First-principles data

At the optB86b-vdW on r²SCAN geometries level, dissolved Ru in Al3Sc in Pm-3m (chemical potentials bounded by the elemental phases or spontaneous vacancy formation, competing compounds not considered) (remark: the same calculation in r2SCAN missed its lab check) shows an equilibrium Ea for Al-vacancy-assisted diffusion from the ground-state site, Al-rich of 3.41 eV and an activation energy for Al-vacancy-mediated diffusion at equilibrium under Sc-rich conditions, referenced to the most stable site of 2.77 eV.

At the r²SCAN level, dissolved In in TiAl3 in I4/mmm (chemical potentials bounded by the elemental phases or spontaneous vacancy formation, competing compounds not considered) (remark: this method missed its lab check; this route is in doubt) shows an activation energy for Al-vacancy-mediated diffusion at equilibrium under Ti-rich conditions, referenced to the most stable site of 2.75 eV and an equilibrium Ea for Al-vacancy-assisted diffusion from the ground-state site, Al-rich of 3.33 eV.